[hybrid DFT (HSE06)] 4H-SiC, As(i) diffusion, path: the lowest for long-range travel within one plane, charge +1 (remark: a change of spin could lower the barrier; a rival form or path lies close; the supercell may bias an open shell's anisotropy; not checked against measurements): lowest eigenvalue of the saddle-point elastic dipole tensor relative to the orientation-averaged ground state (positive for lattice expansion) = -19.4 eV, intermediate principal component of the activation elastic dipole, saddle point minus orientation-averaged ground state (positive if it expands the crystal) = -4.5 eV, maximum eigenvalue of the elastic dipole difference P_saddle − ⟨Pgs⟩, with ⟨ ⟩ the average over orientations (positive = expansive) = -2.7 eV